Computed values

Q: What does ωB97M-V/C-PCM//B3LYP-D4 give for Si(CH3)3–CH3 + H3O⁺(aq) (Si–C acid hydrolysis, low-k OSG cluster model) (3 further explicit waters, etchant at 1 mol/L, dissociative path) (remark: this method missed its lab check; probably too high, as the hydronium must stay beside the bond)?
A: The effective activation Gibbs energy at 25 °C (maximum rise above the lowest preceding minimum, reactants included) is 158.6 kJ/mol and the log10 of the per-bond transition state theory rate in s⁻¹ at 25 °C in 1 M etchant is -15.0.

Task: estimate the ωB97M-V/C-PCM//B3LYP-D4 result for the reaction of the F⁻ anion with NbO(OH)2–ONbO(OH)2 (model compound for Nb2O5) that cleaves the Nb–O linkage in water (3 further explicit waters, etchant at 1 mol/L, an alternative to the lowest path found, a path on which the metal first binds the new group) (remark: this method missed its lab check; the metal has fewer neighbors than in many solids, so may react far more easily than its film; the metal may hold too few waters; ωB97M-V's barriers on metals are below measured ones; forms with a further bridge, which can be much lower, were left out).
Answer: effective activation Gibbs energy at 25 °C (maximum rise above the lowest preceding minimum, reactants included) 81.2 kJ/mol

Task: estimate the PBE0-D3(BJ)/SMD//B3LYP-D4 result for aqueous Si–N cleavage in a silicon nitride cluster model (ring Si(OH)2NH(SiH2NH), site Si(OH)2-NH, etchant HF) (3 further explicit waters, etchant at 1 mol/L, direct path with no adduct) (remark: this method missed its lab check; ωB97M-V's Si-N barriers are far below those from measured etch rates).
Answer: activation free energy at 25 °C (largest rise from the reactants or any earlier minimum, on or off the pathway) 57.8 kJ/mol and log10 of the per-bond transition state theory rate in s⁻¹ at 25 °C in 1 M etchant 2.7

Q: What does PBE0-D3(BJ)/SMD//B3LYP-D4 give for the breaking of the Si-N bond in a cluster model of SiCN, Si(OH)3-NHSi(CH3)3, on reaction with OH⁻ in the aqueous phase (3 further explicit waters, etchant at 1 mol/L, an alternative to the lowest path found, associative path) (remark: this method missed its lab check; ωB97M-V's Si-N barriers are far below those from measured etch rates)?
A: The effective activation Gibbs energy at 25 °C (maximum rise above the lowest preceding minimum, reactants included) is 62.1 kJ/mol.

Q: What does ωB97M-V/SMD//B3LYP-D4 give for the aqueous oxidation of the Al-Sb bond of Al(OH)2(H2O)-SbH2 (a cluster model of AlSb) by H2O2 (3 further explicit waters, etchant at 1 mol/L, multistep oxidation) (remark: this method missed its lab check; the metal has fewer neighbors than in many solids, so may react far more easily than its film; the metal may hold too few waters; ωB97M-V's barriers on metals are below measured ones)?
A: The effective activation Gibbs energy at 25 °C (maximum rise above the lowest preceding minimum, reactants included) is 47.6 kJ/mol and the log10 of the per-bond transition state theory rate in s⁻¹ at 25 °C in 1 M etchant is 4.4.

Q: What does LC-ωPBE-D3(BJ)/SMD//B3LYP-D4 give for the aqueous cleavage of the Zr-N bond of ZrF3-NHZr(OH)3 (a cluster model of the oxidised surface of a nitride of Zr) by HF with H3O⁺ (3 further explicit waters, etchant at 1 mol/L, its parts already together, a path on which the metal first binds the new group) (remark: this method missed its lab check; the metal has fewer neighbors than in many solids, so may react far more easily than its film; the metal may hold too few waters; ωB97M-V's barriers on metals are below measured ones; forms with a further bridge, which can be much lower, were left out)?
A: The effective activation Gibbs energy at 25 °C (maximum rise above the lowest preceding minimum, reactants included) is 66.4 kJ/mol and the common logarithm of the transition-state theory (TST) rate per bond per second with 1 molar pre-associated etchant at 25 °C is 1.2.

Q: What does ωB97M-V/SMD//B3LYP-D4 give for the aqueous cleavage of the Si-N bond of Si(OSiH3)(NH2)2-NHSiH3 (a cluster model of silicon oxynitride) by HF2⁻ (3 further explicit waters, etchant at 1 mol/L, associative path) (remark: this method missed its lab check; probably overstates the barrier, as another protonated group would leave first; ωB97M-V's Si-N barriers are far below those from measured etch rates)?
A: The effective activation Gibbs energy at 25 °C (maximum rise above the lowest preceding minimum, reactants included) is 86.9 kJ/mol, the log10 of the per-bond transition state theory rate in s⁻¹ at 25 °C in 1 M etchant is -2.4 and the log10 of the bimolecular Eyring rate constant per bond (L mol⁻¹ s⁻¹, 25 °C, dilute limit) is 3.7.

Task: estimate the PBE0-D3(BJ)/SMD//B3LYP-D4 result for Si–Ge bond oxidation in SiH2(GeH3)-GeH3 (SiGe cluster model) by aqueous H2O2 (3 further explicit waters, etchant at 1 mol/L, an alternative to the lowest path found, one-step oxidation) (remark: this method missed its lab check; ωB97M-V's barriers for Ge and SiGe are far above those from measured etch rates).
Answer: effective activation Gibbs energy at 25 °C (maximum rise above the lowest preceding minimum, reactants included) 120.3 kJ/mol

Task: estimate the LC-ωPBE-D3(BJ)/SMD//B3LYP-D4 result for the aqueous Hf(OH)3-OHf(OH)3 + H2O2 reaction (Hf–O cleaved, etchant O–O bond preserved, HfO2 cluster model) (3 further explicit waters, etchant at 1 mol/L, a path on which the metal first binds the new group) (remark: this method missed its lab check; the metal has fewer neighbors than in many solids, so may react far more easily than its film; the metal may hold too few waters; ωB97M-V's barriers on metals are below measured ones; forms with a further bridge, which can be much lower, were left out).
Answer: effective activation Gibbs energy at 25 °C (maximum rise above the lowest preceding minimum, reactants included) 52.5 kJ/mol and log10 of the per-bond transition state theory rate in s⁻¹ at 25 °C in 1 M etchant 3.6

Q: What does ωB97M-V/SMD//B3LYP-D4 give for Si-N bond breaking by H2O (aqueous, Si3N4 cluster model Si(NH2)(OH)2-NH2) (3 further explicit waters, in pure water, associative path) (remark: this method missed its lab check; ωB97M-V's Si-N barriers are far below those from measured etch rates)?
A: The effective activation Gibbs energy at 25 °C (maximum rise above the lowest preceding minimum, reactants included) is 56.9 kJ/mol and the log10 of the per-bond transition state theory rate in s⁻¹ at 25 °C in pure H2O is 2.8.

Q: What does DLPNO-CCSD(T)/CBS//B3LYP-D4 plus ωB97M-V/SMD solvation give for the aqueous oxidation of the Si-H bond of Si(BH3⁻)(SiH3)(OH)-H (a cluster model of silicon with boron) by HO2⁻ (3 further explicit waters, etchant at 1 mol/L, multistep oxidation) (remark: this method missed its lab check; continuum solvation is poor at so high a charge)?
A: The effective activation Gibbs energy at 25 °C (maximum rise above the lowest preceding minimum, reactants included) is 85.0 kJ/mol and the log10 of the per-bond transition state theory rate in s⁻¹ at 25 °C in 1 M etchant is -2.1.

Q: What does r2SCAN-D4/SMD//B3LYP-D4 give for the aqueous-phase reaction of OH⁻ with Si(OH)F2-SiH3 (Si cluster model) that breaks the Si-Si bond (3 further explicit waters, etchant at 1 mol/L, associative path) (remark: this method missed its lab check)?
A: The effective activation Gibbs energy at 25 °C (maximum rise above the lowest preceding minimum, reactants included) is 49.7 kJ/mol and the log10 of the per-bond transition state theory rate in s⁻¹ at 25 °C in 1 M etchant is 4.1.

Task: estimate the ωB97M-V/C-PCM//B3LYP-D4 result for the aqueous reaction between the F⁻ anion and Si(OH)3-C(SiH3)3 (a cluster analogue of SiC or SiCO) that breaks the Si–C linkage (3 further explicit waters, etchant at 1 mol/L, associative path) (remark: this method missed its lab check).
Answer: effective activation Gibbs energy at 25 °C (maximum rise above the lowest preceding minimum, reactants included) 69.5 kJ/mol and log10 of the per-bond transition state theory rate in s⁻¹ at 25 °C in 1 M etchant 0.6

Task: estimate the DLPNO-CCSD(T)/CBS//B3LYP-D4 plus ωB97M-V/SMD solvation result for oxidative attack of aqueous HO2⁻ on the Si–H bond of SiF3-H (3 further explicit waters, etchant at 1 mol/L, multistep oxidation) (remark: this method missed its lab check).
Answer: activation free energy at 25 °C (largest rise from the reactants or any earlier minimum, on or off the pathway) 64.8 kJ/mol and log10 of the per-bond transition state theory rate in s⁻¹ at 25 °C in 1 M etchant 1.4

Q: What does PBE0-D3(BJ)/SMD//B3LYP-D4 give for the aqueous oxidation of the Ge-Si bond of Ge(SiH3)2F-SiH3 (a cluster model of SiGe) by H2O2 (3 further explicit waters, etchant at 1 mol/L, multistep oxidation) (remark: this method missed its lab check; ωB97M-V's barriers for Ge and SiGe are far above those from measured etch rates)?
A: The effective activation Gibbs energy at 25 °C (maximum rise above the lowest preceding minimum, reactants included) is 96.0 kJ/mol and the log10 of the per-bond transition state theory rate in s⁻¹ at 25 °C in 1 M etchant is -4.0.

Task: estimate the ωB97M-V/C-PCM//B3LYP-D4 result for the aqueous cleavage of the Ge-Si bond of Ge(OSiH3)3-SiH3 (a cluster model of SiGe under its native oxide) by HF (3 further explicit waters, etchant at 1 mol/L, an alternative to the lowest path found, associative path) (remark: this method missed its lab check; ωB97M-V's barriers for Ge and SiGe are far above those from measured etch rates).
Answer: effective activation Gibbs energy at 25 °C (maximum rise above the lowest preceding minimum, reactants included) 207.3 kJ/mol

Task: estimate the PBE0-D3(BJ)/SMD//B3LYP-D4 result for HF-induced Si–C bond rupture in Si(OH)3-CH2CH2SiH3 (a molecular model of SiC or SiCO) in aqueous media (3 further explicit waters, etchant at 1 mol/L, an alternative to the lowest path found, associative path) (remark: this method missed its lab check).
Answer: effective activation Gibbs energy at 25 °C (maximum rise above the lowest preceding minimum, reactants included) 165.1 kJ/mol

Task: estimate the LC-ωPBE-D3(BJ)/SMD//B3LYP-D4 result for the aqueous cleavage of the Y-O bond of Y(OH)2(H2O)-OY(OH)2(H2O) (a cluster model of Y2O3) by HF with H3O⁺ (3 further explicit waters, etchant at 1 mol/L, its parts already together, a path on which the metal first binds the new group) (remark: this method missed its lab check; rough, as its top isn't a saddle; the metal has fewer neighbors than in many solids, so may react far more easily than its film; the metal may hold too few waters; ωB97M-V's barriers on metals are below measured ones; forms with a further bridge, which can be much lower, were left out).
Answer: effective activation Gibbs energy at 25 °C (maximum rise above the lowest preceding minimum, reactants included) 35.4 kJ/mol and common logarithm of the transition-state theory (TST) rate per bond per second with 1 molar pre-associated etchant at 25 °C 6.6

Q: What does r2SCAN-D4/SMD//B3LYP-D4 give for the aqueous cleavage of the Sn-O bond of Sn(OH)3-OGa(OH)2(H2O) (a cluster model of an oxide of In, Ga, Zn or Sn, such as IGZO or ITO) by HF with H3O⁺ (3 further explicit waters, etchant at 1 mol/L, its parts already together, a path on which the metal first binds the new group) (remark: this method missed its lab check; the metal has fewer neighbors than in many solids, so may react far more easily than its film; the metal may hold too few waters; ωB97M-V's barriers on metals are below measured ones; forms with a further bridge, which can be much lower, were left out)?
A: The effective activation Gibbs energy at 25 °C (maximum rise above the lowest preceding minimum, reactants included) is 51.8 kJ/mol and the common logarithm of the transition-state theory (TST) rate per bond per second with 1 molar pre-associated etchant at 25 °C is 3.7.

Q: What does r2SCAN-D4/SMD//B3LYP-D4 give for HF-induced Si–C bond rupture in Si(OH)3-CH2SiH3 (a molecular model of SiC or SiCO) in aqueous media (1 further explicit water, etchant at 1 mol/L, an alternative to the lowest path found, direct path with no adduct) (remark: this method missed its lab check)?
A: The effective activation Gibbs energy at 25 °C (maximum rise above the lowest preceding minimum, reactants included) is 165.1 kJ/mol.

Q: What does LC-ωPBE-D3(BJ)/SMD//B3LYP-D4 give for NH4⁺-assisted Si–O cleavage by aqueous HF2⁻ in the Si(OSiH3)3-OH model of SiO2 (3 further explicit waters, etchant at 1 mol/L, its parts already together, an alternative to the lowest path found, associative path) (remark: this method missed its lab check)?
A: The effective activation Gibbs energy at 25 °C (maximum rise above the lowest preceding minimum, reactants included) is 61.6 kJ/mol.

Task: estimate the r2SCAN-D4/SMD//B3LYP-D4 result for the breaking of the Si-N bond in a cluster model of SiCN, Si(CH3)2(NH2)-NHSiH3, on reaction with HF2⁻ in the aqueous phase (3 further explicit waters, etchant at 1 mol/L, associative path) (remark: this method missed its lab check; probably overstates the barrier, as another protonated group would leave first; ωB97M-V's Si-N barriers are far below those from measured etch rates).
Answer: effective activation Gibbs energy at 25 °C (maximum rise above the lowest preceding minimum, reactants included) 69.6 kJ/mol and log10 of the per-bond transition state theory rate in s⁻¹ at 25 °C in 1 M etchant 0.6

Q: What does r2SCAN-D4/SMD//B3LYP-D4 give for the aqueous cleavage of the Si-N bond of Si(NH2)2-NH in the ring Si(NH2)2NH(SiH2NH) (a cluster model of silicon nitride) by water (3 further explicit waters, in pure water, a second alternative to the lowest path found, associative path) (remark: this method missed its lab check; ωB97M-V's Si-N barriers are far below those from measured etch rates)?
A: The effective activation Gibbs energy at 25 °C (maximum rise above the lowest preceding minimum, reactants included) is 56.3 kJ/mol.

Q: What does ωB97M-V/C-PCM//B3LYP-D4 give for Ge–Si bond cleavage in GeH(GeH3)(SiH3)-SiH3 (a cluster model of SiGe) by HF in aqueous solution (3 further explicit waters, etchant at 1 mol/L, direct path with no adduct) (remark: this method missed its lab check; ωB97M-V's barriers for Ge and SiGe are far above those from measured etch rates)?
A: The effective activation Gibbs energy at 25 °C (maximum rise above the lowest preceding minimum, reactants included) is 191.8 kJ/mol and the log10 of the per-bond transition state theory rate in s⁻¹ at 25 °C in 1 M etchant is -20.8.

Task: estimate the ωB97M-V/SMD//B3LYP-D4 result for Ge–H bond scission by OH⁻(aq) in the SiGe model cluster Ge(GeH3)2(SiH3)–H (3 further explicit waters, etchant at 1 mol/L, an alternative to the lowest path found, direct path with no adduct) (remark: this method missed its lab check; ωB97M-V's barriers for Ge and SiGe are far above those from measured etch rates).
Answer: effective activation Gibbs energy at 25 °C (maximum rise above the lowest preceding minimum, reactants included) 135.5 kJ/mol

Task: estimate the PBE0-D3(BJ)/SMD//B3LYP-D4 result for Si–Si bond rupture in aqueous medium with HF as the etching species (silicon represented by the cluster Si(SiH3)2(OH)–SiH3) (no further explicit waters, etchant at 1 mol/L, direct path with no adduct) (remark: this method missed its lab check).
Answer: effective activation Gibbs energy at 25 °C (maximum rise above the lowest preceding minimum, reactants included) 162.9 kJ/mol and log10 of the per-bond transition state theory rate in s⁻¹ at 25 °C in 1 M etchant -15.7

Q: What does ωB97M-V/SMD//B3LYP-D4 give for H3PO4-promoted Si–N hydrolysis of the silicon nitride model cluster SiF3-NH2 in water (3 further explicit waters, etchant at 1 mol/L, associative path) (remark: this method missed its lab check; ωB97M-V's Si-N barriers are far below those from measured etch rates)?
A: The activation free energy at 25 °C (largest rise from the reactants or any earlier minimum, on or off the pathway) is 66.3 kJ/mol and the log10 of the per-bond transition state theory rate in s⁻¹ at 25 °C in 1 M etchant is 1.2.

Task: estimate the ωB97M-V/C-PCM//B3LYP-D4 result for Si–O bond cleavage in Si(OSiH3)3-OH (a cluster model of SiO2) by HF in aqueous solution (3 further explicit waters, etchant at 1 mol/L, associative path) (remark: this method missed its lab check).
Answer: effective activation Gibbs energy at 25 °C (maximum rise above the lowest preceding minimum, reactants included) 67.4 kJ/mol and log10 of the per-bond transition state theory rate in s⁻¹ at 25 °C in 1 M etchant 1.0

Q: What does ωB97M-V/SMD//B3LYP-D4 give for Si–O bond cleavage by aqueous HF2⁻ in the low-k organosilicate cluster model Si(CH3)3-OSiH3 (3 further explicit waters, etchant at 1 mol/L, associative path) (remark: this method missed its lab check)?
A: The effective activation Gibbs energy at 25 °C (maximum rise above the lowest preceding minimum, reactants included) is 81.7 kJ/mol, the log10 of the per-bond transition state theory rate in s⁻¹ at 25 °C in 1 M etchant is -1.5 and the log10 of the bimolecular Eyring rate constant per bond (L mol⁻¹ s⁻¹, 25 °C, dilute limit) is -1.5.

Q: What does LC-ωPBE-D3(BJ)/SMD//B3LYP-D4 give for the aqueous cleavage of the Si-O bond of Si(OSiH3)2(CH3)-OSiH3 (a cluster model of a low-k organosilicate) by F⁻ (3 further explicit waters, etchant at 1 mol/L, associative path) (remark: this method missed its lab check)?
A: The effective activation Gibbs energy at 25 °C (maximum rise above the lowest preceding minimum, reactants included) is 90.9 kJ/mol and the log10 of the per-bond transition state theory rate in s⁻¹ at 25 °C in 1 M etchant is -3.1.

Task: estimate the ωB97M-V/SMD//B3LYP-D4 result for the aqueous cleavage of the B-O bond of B(OH)2-OSi(OH)3 (a cluster model of borosilicate glass) by HF with H3O⁺ (3 further explicit waters, etchant at 1 mol/L, its parts already together, associative path) (remark: this method missed its lab check).
Answer: effective activation Gibbs energy at 25 °C (maximum rise above the lowest preceding minimum, reactants included) 46.7 kJ/mol and common logarithm of the transition-state theory (TST) rate per bond per second with 1 molar pre-associated etchant at 25 °C 4.6

Q: What does PBE0-D3(BJ)/SMD//B3LYP-D4 give for the aqueous cleavage of the Si-Ge bond of SiF3-GeH3 (a cluster model of SiGe) by F⁻ (3 further explicit waters, etchant at 1 mol/L, associative path) (remark: this method missed its lab check; ωB97M-V's barriers for Ge and SiGe are far above those from measured etch rates)?
A: The effective activation Gibbs energy at 25 °C (maximum rise above the lowest preceding minimum, reactants included) is 55.7 kJ/mol and the log10 of the per-bond transition state theory rate in s⁻¹ at 25 °C in 1 M etchant is 3.0.